Computed values

[r2SCAN meta-GGA] TaRh2 [C2/m, monoclinic]: density of electronic states at ε_F = 0.64 per eV per atom
[r2SCAN+rVV10] NiRhBi6 [C2/m]: Ni 3d projected DOS at the Fermi level (states/eV per Ni atom) = 0.59, Rh 4d projected DOS at the Fermi level (states/eV per Rh atom) = 0.48, Bi 6s projected DOS at the Fermi level (states/eV per Bi atom) = 0.059, Bi 6p projected DOS at the Fermi level (states/eV per Bi atom) = 0.29
[r2SCAN meta-GGA] Tm3Cu4Sn4 [C2/m, monoclinic]: rigidity modulus = 53.0 GPa, Young's modulus (Y) = 134 GPa, lateral contraction ratio ν = 0.26, mass density = 9.36 g/cm^3, modulus of hydrostatic compression = 93.4 GPa, A_U = 0.18
[r2SCAN+rVV10] InCrS3 [Cmc21, orthorhombic]: mean Bader effective charge Q_B of In = 1.33 e, mean Bader effective charge Q_B of Cr = 1.42 e, mean Bader effective charge Q_B of S = -0.92 e